DFT results

r2SCAN+rVV10 run on orthorhombic Y2CaTe2Se in Immm, No. 71 finished: cell volume per atom = 27.9 Å³/atom
time-dependent LDA run on Tc2C in P-31m finished: energy of the dominant peak in the electron energy-loss spectrum from time-dependent DFT = 28.4 eV
r²SCAN run on HfNb2BiH in Ama2 finished: net spin moment = 0.00 μB per atom
r2SCAN+rVV10 run on BaPd2P4 in I4/mmm finished: formation enthalpy = -0.76 eV per atom